First-principles data

A complex of a H interstitial defect and C replacing O in bixbyite In2O3 [Ia-3] (charge 0, spin 1/2, about C1 symmetry, nucleus: In with 5 O at 2.15 to 2.26 Å, 1 C at 2.16 Å and 1 H at 2.41 Å, 2.16 Å from the atom with the most spin) was studied in hybrid DFT (HSE06) (remark: this charge is never the stable one; the isotropic part lacks core polarization), where its isotropic part of the ¹¹⁵In hyperfine interaction equals -88.4 MHz and its b(¹¹⁵In) (A∥ = a + 2b) equals 12.4 MHz.